Simulation summary

compound  symmetry  system  theory  result
Bi2Te3-type In2Te3  R-3m  Ge substituting for In, 1 in 14  rVV10  unit cell dimension a 4.378 Å; length of lattice vector c 28.95 Å; mean distance between the dopant and its 6 nearest neighbours 3.063 Å; ΔV/V (per-atom volumes) -0.510 %
GaScMg(10-10) slab  No. 189  6.0 Å film  r²SCAN  E_surf 1.46 J/m^2
Li2HCl  R-3m  (11-20) surface, 8.3 Å film  LDA  E_vac − E_VBM 5.39 eV
Sc3WHf3N8  R-3m  -  MACE-MPA-0 (machine-learned potential)  E_form -1.64 eV per atom
ZnGePAs  Cc  -  GGA-PBEsol  Debye temperature from elastic wave velocities 367.3 K
SnPb7Se8  No. 2  neutral selenium monovacancy (VSe) (site 3 of 4), 32-atom cell  HSE06  average outward relaxation of the first-neighbor shell around the defect -0.081 Å; largest host-atom relaxation distance 0.114 Å
Pd2ZrMg(110) slab  No. 225  9.2 Å film  r2SCAN+D3(BJ)-ATM  E_surf 1.61 J/m^2
BiIn2Mg  No. 123  thallium replacing indium (TlIn), 1 in 16  HSEsol  electronic DOS in a window of about ±0.4 eV centered on the Fermi energy 0.372 states/eV per atom
AuAg  P-6m2  Cd substituting for Au, 8.33% Cd  r²SCAN  mean distance between the dopant and its 12 nearest neighbours 2.924 Å
Zn3Fe4  No. 139  -  HSE06  magnetic moment 1.56 μB/atom
PdNi2P  Cmcm  (010) surface, 8.3 Å film  HSE06  theoretical band-gap energy 0.00 eV
TaMo7  R-3m  (10-10) surface, 5.1 Å film  PET-OMat-S (machine-learned potential)  E_surf 2.79 J/m^2
TiHf2S4Se2  No. 164  chlorine replacing sulfur (ClS) (next to 3 Ti), 25% Cl  r2SCAN+D3(BJ)+SOC  total spin moment per cell 1 μ_B; maximum site-projected spin moment 0.860 μ_B; maximum on-site orbital magnetic moment (absolute value) 0.028 μ_B
CuSrO6I  No. 149  -  HSE06  magnetic moment 0.22 μB/atom
K2CsAsO4(100) slab  No. 121  12.7 Å film  r2SCAN+D3(BJ)  E_vac − E_VBM 5.49 eV
Co2YLa  No. 38  -  HSE06  theoretical band-gap energy 0.00 eV